## CdZrF6 (Fm-3m), at 16 GPa
HSE06 results
calculated bandgap energy: 8.02 eV

## SrCa2O3 (P-3m1), under an applied pressure of 6 GPa
LDA results
calculated bandgap energy: 3.25 eV

## Pb3Sn3SeS5 (Cm)
mBJ results
calculated bandgap energy: 1.08 eV

## NaAu2PSe4 (I222), at 1.5 GPa
evGW0@r²SCAN results
calculated bandgap energy: 2.14 eV

## Sc2O3 (R-3)
DD-r²SCANH+SOC results
calculated bandgap energy: 6.94 eV
expt.: Sc2O3 (cubic, Ia-3): band gap = 6.0 eV

## Cs2GeF4Br2 (I4/mmm)
HSE12s results
calculated bandgap energy: 5.64 eV

## alpha-SnS (Pnma), +1.5% biaxial strain in the (001) plane
r2SCAN results
calculated bandgap energy: 1.29 eV
expt.: unstrained SnS (herzenbergite, Pnma): band gap = 1.1 eV (indirect)

## wurtzite BeO
TASK results
calculated bandgap energy: 9.91 eV
expt.: band gap = 10.5 eV